Calculated properties

Compound & Symmetry & Case & Theory & Remark & Result \\
\hline
Al$_{3}$Sc & No. 221 & unsupported (111) film with a thickness of 1.89 nm, made, slab of 8 atomic layers, ordered O adlayer (3.5 atoms/nm²) on the top surface, 300 K, transport along [10-1] & RPBE on rescaled r2SCAN geometries & not checked against measurements & Sharvin conductance per unit width 7.92 G₀/nm; conductance per unit cross-section in the ballistic limit 0.321 ×10¹⁵ S/m²; ballistic G/A as a fraction of the bulk value 0.572; relative conductivity σ/σ$_{bulk}$ (constant-τ approximation, same τ for both) 0.309; G$_{bal}$/G$_{bal}$,clean along the same crystal direction 0.847 \\
CuAl$_{2}$ & No. 140 & unsupported (110) film with a thickness of 0.57 nm, made, atomic layers: 5, termination: Al on both faces, as-cut spacing to next Al layer: 1.35 Å, temperature: 300 K, transport direction: [1-1-1] & PBEsol on rescaled r2SCAN geometries & not checked against measurements & ballistic conductance per unit width at E − E$_{F}$ = -0.2 eV 6.95 G₀/nm; ballistic conductance per unit width at E − E$_{F}$ = -0.1 eV 7.31 G₀/nm; ballistic conductance per unit width at E − E$_{F}$ = +0.1 eV 7.55 G₀/nm; ballistic conductance per unit width at E − E$_{F}$ = +0.2 eV 6.96 G₀/nm \\
PtAl & P213 & free-standing 1.13 nm thick (111) film, 16 atomic layers, unlike faces with the top one Pt-terminated and cut 0.87 Å above the next Al layer, 300 K, current along [1-21] & PBEsol + non-self-consistent spin-orbit coupling on rescaled r2SCAN geometries & not checked against measurements & Sharvin conductance per unit width 2.96 G₀/nm; conductance per unit cross-section in the ballistic limit 0.204 ×10¹⁵ S/m²; ballistic G/A as a fraction of the bulk value 1.01; relative conductivity σ/σ$_{bulk}$ (constant-τ approximation, same τ for both) 0.570 \\
NbAs & No. 109 & unsupported (001) film with a thickness of 0.59 nm, made, asymmetric slab of 4 atomic layers, ordered H adlayer (8.3 atoms/nm²) on the Nb-terminated top surface, 300 K, transport along the lower-conductivity in-plane <100> direction & DFT (r2SCAN) & not checked against measurements; magnetic here, unlike the bulk, perhaps spuriously; functionals differ widely on its moments; very sensitive to the Fermi level & ballistic conductance per unit width at E − E$_{F}$ = -0.2 eV 3.42 G₀/nm; ballistic conductance per unit width at E − E$_{F}$ = -0.1 eV 3.01 G₀/nm; ballistic conductance per unit width at E − E$_{F}$ = +0.1 eV 1.60 G₀/nm; ballistic conductance per unit width at E − E$_{F}$ = +0.2 eV 2.09 G₀/nm \\
NiSi & Pnma & free-standing 0.67 nm thick (010) film, 4 atomic layers, with 3.5 O atoms/nm² adsorbed in an ordered layer on the top face, 300 K, current along [100] & RPBE on rescaled r2SCAN geometries & not checked against measurements & ballistic conductance per unit width at E − E$_{F}$ = -0.2 eV 3.04 G₀/nm; ballistic conductance per unit width at E − E$_{F}$ = -0.1 eV 3.61 G₀/nm; ballistic conductance per unit width at E − E$_{F}$ = +0.1 eV 3.63 G₀/nm; ballistic conductance per unit width at E − E$_{F}$ = +0.2 eV 4.65 G₀/nm \\
Ta & No. 229 & unsupported (110) film with a thickness of 0.94 nm, made, 4-monolayer film, J ∥ [1-1-1], 300 K & RPBE on rescaled r2SCAN geometries & not checked against measurements & ballistic conductance per unit width at E − E$_{F}$ = -0.2 eV 18.3 G₀/nm; ballistic conductance per unit width at E − E$_{F}$ = -0.1 eV 16.5 G₀/nm; ballistic conductance per unit width at E − E$_{F}$ = +0.1 eV 15.5 G₀/nm; ballistic conductance per unit width at E − E$_{F}$ = +0.2 eV 14.7 G₀/nm \\
CoSi$_{2}$ & No. 225 & unsupported (111) film with a thickness of 1.23 nm, made, 12 atomic planes, both sides ending in Si 0.77 Å above the adjacent Co plane as cut, ordered F overlayer adsorbed on the upper side at 8.2 atoms nm⁻², current in the [1-21] direction at 300 K & RPBE on rescaled r2SCAN geometries & not checked against measurements & ballistic conductance per unit width at E − E$_{F}$ = -0.2 eV 12.0 G₀/nm; ballistic conductance per unit width at E − E$_{F}$ = -0.1 eV 12.1 G₀/nm; ballistic conductance per unit width at E − E$_{F}$ = +0.1 eV 9.81 G₀/nm; ballistic conductance per unit width at E − E$_{F}$ = +0.2 eV 8.48 G₀/nm \\
Mo & No. 229 & unsupported (111) film with a thickness of 1.18 nm, made, 13-monolayer film, J ∥ [1-21], 300 K & PBEsol on rescaled r2SCAN geometries & not checked against measurements & Sharvin conductance per unit width 7.68 G₀/nm; conductance per unit cross-section in the ballistic limit 0.507 ×10¹⁵ S/m²; ballistic G/A as a fraction of the bulk value 0.396; relative conductivity σ/σ$_{bulk}$ (constant-τ approximation, same τ for both) 0.146 \\
TiN & No. 225 & unsupported (110) film with a thickness of 1.8 nm, made, 12-monolayer film, J ∥ [001], 300 K & RPBE on rescaled r2SCAN geometries & not checked against measurements; functionals differ widely on its moments & Sharvin conductance per unit width 23.3 G₀/nm; conductance per unit cross-section in the ballistic limit 0.996 ×10¹⁵ S/m²; ballistic G/A as a fraction of the bulk value 0.906; relative conductivity σ/σ$_{bulk}$ (constant-τ approximation, same τ for both) 0.742 \\
Cu & No. 225 & unsupported (100) film with a thickness of 1.07 nm, made, slab of 6 atomic layers, ordered O adlayer (7.8 atoms/nm²) on the top surface, 300 K, transport along [001] & DFT (r2SCAN) & not checked against measurements & ballistic conductance per unit width at E − E$_{F}$ = -0.2 eV 10.6 G₀/nm; ballistic conductance per unit width at E − E$_{F}$ = -0.1 eV 10.7 G₀/nm; ballistic conductance per unit width at E − E$_{F}$ = +0.1 eV 11.4 G₀/nm; ballistic conductance per unit width at E − E$_{F}$ = +0.2 eV 10.4 G₀/nm \\
MoP & No. 187 & unsupported (0001) film with a thickness of 0.8 nm, made, 5 atomic layers, Mo-terminated on both sides, ordered H adlayer of 5.5 atoms/nm² on the top surface, T = 300 K, transport along [11-20] & DFT (r2SCAN) & not checked against measurements; magnetic here, unlike the bulk, perhaps spuriously; functionals differ widely on its moments & ballistic conductance per unit width at E − E$_{F}$ = -0.2 eV 7.30 G₀/nm; ballistic conductance per unit width at E − E$_{F}$ = -0.1 eV 5.73 G₀/nm; ballistic conductance per unit width at E − E$_{F}$ = +0.1 eV 5.82 G₀/nm; ballistic conductance per unit width at E − E$_{F}$ = +0.2 eV 5.11 G₀/nm \\
CoSi & No. 198 & unsupported (100) film with a thickness of 1.1 nm, made, 20-atomic-layer slab, both sides Co/Si-terminated and cleaved 0.87 Å above the next Co/Si plane, top side covered by an ordered O overlayer (5.2 atoms nm⁻²), at 300 K, current parallel to the more conductive in-plane <100> axis & RPBE on rescaled r2SCAN geometries & not checked against measurements; another spin state competes & Sharvin conductance per unit width 3.07 G₀/nm; conductance per unit cross-section in the ballistic limit 0.213 ×10¹⁵ S/m²; ballistic G/A as a fraction of the bulk value 2.83; relative conductivity σ/σ$_{bulk}$ (constant-τ approximation, same τ for both) 2.10; majority-spin ballistic conductance fraction G$_{maj}$/(G$_{maj}$ + G$_{min}$) 59 % \\
Au & No. 225 & unsupported (111) film with a thickness of 1.91 nm, made, 8-monolayer film, J ∥ [10-1], 300 K & PBEsol on rescaled r2SCAN geometries & not checked against measurements & ballistic conductance per unit width at E − E$_{F}$ = -0.2 eV 21.9 G₀/nm; ballistic conductance per unit width at E − E$_{F}$ = -0.1 eV 22.3 G₀/nm; ballistic conductance per unit width at E − E$_{F}$ = +0.1 eV 23.1 G₀/nm; ballistic conductance per unit width at E − E$_{F}$ = +0.2 eV 23.2 G₀/nm \\
Pd2Si & P-62m & free-standing 1.12 nm thick (10-10) film, 14 atomic layers, both faces Pd-terminated and cut 0.34 Å above the next Si layer, 300 K, current along [0001] & RPBE on rescaled r2SCAN geometries & not checked against measurements & Sharvin conductance per unit width 5.30 G₀/nm; conductance per unit cross-section in the ballistic limit 0.361 ×10¹⁵ S/m²; ballistic G/A as a fraction of the bulk value 0.760; relative conductivity σ/σ$_{bulk}$ (constant-τ approximation, same τ for both) 0.527 \\
Ir & No. 225 & unsupported (100) film with a thickness of 0.96 nm, made, 5-monolayer film, J ∥ [011], 300 K & RPBE on rescaled r2SCAN geometries & not checked against measurements & ballistic conductance per unit width at E − E$_{F}$ = -0.2 eV 21.3 G₀/nm; ballistic conductance per unit width at E − E$_{F}$ = -0.1 eV 21.0 G₀/nm; ballistic conductance per unit width at E − E$_{F}$ = +0.1 eV 21.0 G₀/nm; ballistic conductance per unit width at E − E$_{F}$ = +0.2 eV 22.0 G₀/nm \\
Co & No. 194 & unsupported (0001) film with a thickness of 1.78 nm, made, 9-monolayer film, J ∥ [11-20], 300 K & r2SCAN on rescaled PBEsol geometries & not checked against measurements & Sharvin conductance per unit width 25.3 G₀/nm; conductance per unit cross-section in the ballistic limit 1.09 ×10¹⁵ S/m²; ballistic G/A as a fraction of the bulk value 1.03; relative conductivity σ/σ$_{bulk}$ (constant-τ approximation, same τ for both) 1.07; majority-spin ballistic conductance fraction G$_{maj}$/(G$_{maj}$ + G$_{min}$) 51 % \\